When a (100)-oriented surface of AgScSe2 (P2_12_12_1) (9.9 Å film) is calculated with r2SCAN, the E_vac − E_VBM is 5.49 eV.
We ran r2SCAN on a 2D sheet of CrSeI (P2_1/m) (1 layer) (remark: doubtful: it includes the strain energy of another functional's geometry) and found that its ΔH_f is -0.80 eV per atom.